First-principles data

compound; space group; case; theory; remark; result
Mn1 Se4 Si1; C2/m; (100) biaxial strain, ε = +1%; HSE06; -; "DOS within ~0.2 eV of E_F 0.112 states/eV per atom; spin polarization P close to the Fermi level 61.98 %; largest atomic spin magnetic moment 3.754 μB"
Sr2Pt4Ga3Al; P-4m2; +2% uniaxial strain along [001], other dimensions held; MGGAC; -; DOS within ~0.2 eV of E_F 0.467 states/eV per atom
Co1 Mn1 Sn1; I4mm; -; LDA (VWN); -; "DOS within ~0.2 eV of E_F 1.091 states/eV per atom; mean Fermi speed 2.578 10⁵ m/s; spin polarization P close to the Fermi level -47.48 %; largest atomic spin magnetic moment 2.921 μB"
Cu1 Ni3 Pt4; P4/mmm; pressurized to 10 GPa; HSE06; -; "DOS within ~0.2 eV of E_F 0.338 states/eV per atom; spin polarization P close to the Fermi level -31.24 %; largest atomic spin magnetic moment 1.282 μB"
Co5Pd2; C2/m; -; N12; -; "DOS within ~0.2 eV of E_F 1.029 states/eV per atom; spin polarization P close to the Fermi level -74.16 %; largest atomic spin magnetic moment 1.692 μB"
IrAg2CuAl4; P3m1; -; vdW-DF-cx; -; DOS within ~0.2 eV of E_F 0.224 states/eV per atom
Ba1 Cu1 P2 Sr1; Cmc2₁; (001) biaxial strain, ε = +2%; r²SCAN; -; "DOS within ~0.2 eV of E_F 0.592 states/eV per atom; strain energy per atom 4.854 meV atom⁻¹; mean in-plane stress σ_∥ (positive = tensile) 1.427 GPa"
Al3 Fe2 Mn1; Cmmm; pressurized to 6 GPa; PBEsol; -; "DOS within ~0.2 eV of E_F 0.896 states/eV per atom; spin polarization P close to the Fermi level -65.41 %; largest atomic spin magnetic moment 2.178 μB; magnetocrystalline anisotropy energy (MAE, easy axis positive) -0.013 meV atom⁻¹; magnetocrystalline anisotropy constant K (K > 0 for an easy axis) -0.182 MJ/m³; orbital moment of the most magnetic element 0.033 μB"
Ga2 Hf3; P4/mbm; (001) biaxial strain, ε = +1%; optB88-vdW; -; DOS within ~0.2 eV of E_F 1.064 states/eV per atom
tungstia; P6/mmm; constrained to the UO₃ lattice; WC; -; DOS within ~0.2 eV of E_F 0.147 states/eV per atom
lutetium monobismuthide; Pm3̄m; -; r²SCAN; -; DOS within ~0.2 eV of E_F 0.668 states/eV per atom
Ag1 Au1 Cu8; P2/m; -; r²SCAN; -; "DOS within ~0.2 eV of E_F 0.273 states/eV per atom; VRH shear modulus G 46.27 GPa; isotropic Young's modulus in the Voigt–Reuss–Hill (VRH) scheme 125.8 GPa; VRH Poisson's ratio 0.360; longitudinal acoustic velocity (polycrystalline average) 4.493 km/s; polycrystalline shear wave velocity 2.102 km/s"
Cd2LaNi; Cmcm; -0.75% uniaxial strain along [010]; r²SCAN; -; "DOS within ~0.2 eV of E_F 0.464 states/eV per atom; strain energy per atom 0.465 meV atom⁻¹; axial stress under uniaxial loading (tensile positive) -0.747 GPa"
B20 chromium monosilicide; -; -1.5% strain applied along the [110] axis; r²SCAN; -; "DOS within ~0.2 eV of E_F 0.965 states/eV per atom; strain energy per atom 2.912 meV atom⁻¹; axial stress under uniaxial loading (tensile positive) -5.266 GPa"
Pt3 W2; I4/mmm; constrained to the V₂Pt₃ lattice; PBEsol; -; DOS within ~0.2 eV of E_F 0.765 states/eV per atom
Cs1 F6 Ru1 Tl1; F4̄3m; -; PBEsol; -; "DOS within ~0.2 eV of E_F 0.902 states/eV per atom; spin polarization P close to the Fermi level -100 %; largest atomic spin magnetic moment 1.506 μB"
Co2 Ni3 Pt1; P3m1; (0001) biaxial strain, ε = -2.4%; PBEsol; -; "DOS within ~0.2 eV of E_F 1.171 states/eV per atom; spin polarization P close to the Fermi level -70.85 %; largest atomic spin magnetic moment 1.730 μB; orbital moment of the most magnetic element 0.073 μB; strain energy per atom 22.82 meV atom⁻¹; mean in-plane stress σ_∥ (positive = tensile) -13.82 GPa"
A15 Nb3Si; Pm-3n; +0.8% uniaxial strain along [001]; sX-LDA; -; DOS within ~0.2 eV of E_F 1.063 states/eV per atom
Cr1 Hf2 N4 Ti1; Pmm2; (100) biaxial strain, ε = -1.6%; PBEsol; -; "DOS within ~0.2 eV of E_F 0.400 states/eV per atom; spin polarization P close to the Fermi level 6.46 %; largest atomic spin magnetic moment 1.996 μB; strain energy per atom 10.13 meV atom⁻¹; mean in-plane stress σ_∥ (positive = tensile) -9.422 GPa"
As4 Ga1 In3; I4/mmm; (001) biaxial strain, ε = -1.6%; r²SCAN; -; "DOS within ~0.2 eV of E_F 0.530 states/eV per atom; strain energy per atom 6.611 meV atom⁻¹; mean in-plane stress σ_∥ (positive = tensile) -2.908 GPa"
Al3 Co1 W2; R3̄m; -; HSE06; -; DOS within ~0.2 eV of E_F 0.143 states/eV per atom
Pb7Bi2; P-31m; -; PBEsol; -; DOS within ~0.2 eV of E_F 0.606 states/eV per atom
Li7 Zn1; Fm3̄m; -; r²SCAN; -; DOS within ~0.2 eV of E_F 0.434 states/eV per atom
Al1 Nb3 Ru4; R3̄m; -; HSE06; doubtful: the average over energy may be far from the value at the Fermi level itself, and can even change the other way; DOS within ~0.2 eV of E_F 0.527 states/eV per atom